Calculations on Rh3HoGe7 (space group R-3c) with r2SCAN+rVV10 (remark: 4f moments left out) yield a magnetic moment of 0.00 μB/atom.